DFT results

Sm₃Ir₃Zn in Cmcm by DFT (r2SCAN) → Fermi-surface variation of the superconducting energy gap Δ calculated with r2SCAN 65 %, intrinsic coherence length ξ_0 from r²SCAN 91 nm, intrinsic London penetration depth calculated with r²SCAN 93 nm, electron–phonon coupling constant times mean square phonon energy in r2SCAN 80 meV², logarithmic average phonon frequency ω_log 9.1 meV
HgIn₄Te₃ in P2/c by DFT (r2SCAN) → Fermi-surface variation of the superconducting energy gap Δ calculated with r2SCAN 27 %, intrinsic coherence length ξ_0 from r²SCAN 184 nm, intrinsic London penetration depth calculated with r²SCAN 98 nm, electron–phonon coupling constant times mean square phonon energy in r2SCAN 48 meV², logarithmic average phonon frequency ω_log in r2SCAN 6.5 meV
AlZr₃N₂ in P6₃/mmc by DFT (r2SCAN) → Fermi-surface variation of the superconducting energy gap Δ calculated with r2SCAN 33 %, intrinsic coherence length ξ_0 from r²SCAN 217 nm, intrinsic London penetration depth calculated with r²SCAN 88 nm, electron–phonon coupling constant times mean square phonon energy in r2SCAN 604 meV², logarithmic average phonon frequency ω_log in r2SCAN 27.8 meV, J_d (clean limit) 6 MA/cm²
TlSc4Se3 in P63/mmc by DFT (r2SCAN) → Fermi-surface variation of the superconducting energy gap Δ calculated with r2SCAN 58 %, intrinsic coherence length ξ_0 from r²SCAN 108 nm, intrinsic London penetration depth calculated with r²SCAN 89 nm, electron–phonon coupling constant times mean square phonon energy in r2SCAN 172 meV², logarithmic average phonon frequency ω_log in r2SCAN 11.4 meV
SmPdGe in Pnma by DFT (r2SCAN) → Fermi-surface variation of the superconducting energy gap Δ calculated with r2SCAN 53 %, intrinsic coherence length ξ_0 from r²SCAN 122 nm, intrinsic London penetration depth calculated with r²SCAN 70 nm, electron–phonon coupling constant times mean square phonon energy in r2SCAN 97 meV², logarithmic average phonon frequency ω_log 10.2 meV
Zr₅Al in Cmmm by DFT (r2SCAN) → Fermi-surface variation of the superconducting energy gap Δ calculated with r2SCAN 14 %, intrinsic coherence length ξ_0 from r²SCAN 17 nm, intrinsic London penetration depth calculated with r²SCAN 87 nm, λ × mean-squared phonon energy 252.8 meV², logarithmic average phonon frequency ω_log in r2SCAN 14.2 meV
YScS₂ in R3̄m by DFT (r2SCAN) → Fermi-surface variation of the superconducting energy gap Δ calculated with r2SCAN 57 %, intrinsic coherence length ξ_0 from r²SCAN 94 nm, intrinsic London penetration depth calculated with r²SCAN 42 nm, electron–phonon coupling constant times mean square phonon energy in r2SCAN 279 meV², logarithmic average phonon frequency ω_log in r2SCAN 15.6 meV, J_d (clean limit) 61.17 MA/cm²
ZrTa₅C₆ in C2/m by DFT (r2SCAN) → Fermi-surface variation of the superconducting energy gap Δ calculated with r2SCAN 22 %, intrinsic coherence length ξ_0 from r²SCAN 73 nm, intrinsic London penetration depth calculated with r²SCAN 39 nm, electron–phonon coupling constant times mean square phonon energy in r2SCAN 1233 meV², logarithmic average phonon frequency ω_log in r2SCAN 22.0 meV
Zr₆ON₂ in Pnnm by DFT (r2SCAN) → Fermi-surface variation of the superconducting energy gap Δ calculated with r2SCAN 48 %, intrinsic coherence length ξ_0 from r²SCAN 40 nm, intrinsic London penetration depth calculated with r²SCAN 112 nm, electron–phonon coupling constant times mean square phonon energy in r2SCAN 539 meV², logarithmic average phonon frequency ω_log 23.2 meV
Y₂Pt₃Ga₅ in Cmc2₁ by DFT (r2SCAN) → Fermi-surface variation of the superconducting energy gap Δ calculated with r2SCAN 48 %, intrinsic coherence length ξ_0 from r²SCAN 337 nm, intrinsic London penetration depth calculated with r²SCAN 65 nm, λ × mean-squared phonon energy 104 meV², logarithmic average phonon frequency ω_log in r2SCAN 10.5 meV
Nd3Lu in Pm-3m by DFT (r2SCAN) → Fermi-surface variation of the superconducting energy gap Δ calculated with r2SCAN 26 %, intrinsic coherence length ξ_0 from r²SCAN 71 nm, intrinsic London penetration depth calculated with r²SCAN 68 nm, electron–phonon coupling constant times mean square phonon energy in r2SCAN 60 meV², logarithmic average phonon frequency ω_log 7.4 meV
Nb₄SiC₃ MAX phase by DFT (r2SCAN) → Fermi-surface variation of the superconducting energy gap Δ calculated with r2SCAN 21 %, intrinsic coherence length ξ_0 from r²SCAN 30 nm, intrinsic London penetration depth calculated with r²SCAN 64 nm, electron–phonon coupling constant times mean square phonon energy in r2SCAN 1116 meV², logarithmic average phonon frequency ω_log in r2SCAN 24.8 meV, J_d (clean limit) 82.78 MA/cm²
Zr2SnN in P63/mmc by DFT (r2SCAN) → Fermi-surface variation of the superconducting energy gap Δ calculated with r2SCAN 41 %, intrinsic coherence length ξ_0 from r²SCAN 278 nm, intrinsic London penetration depth calculated with r²SCAN 45 nm, electron–phonon coupling constant times mean square phonon energy in r2SCAN 509 meV², logarithmic average phonon frequency ω_log 22.6 meV